When Ni20Sn3B6 (Fm-3m) is calculated with r²SCAN, the electric field gradient (EFG) V<sub>zz</sub> at boron nuclei is 0.39 ×10²¹ V/m², the B quadrupolar asymmetry parameter η<sub>Q</sub> is 0.00, the B quadrupolar coupling constant C<sub>Q</sub> (absolute value) is 0.382 MHz and the highest NQR transition frequency for B is 0.191 MHz.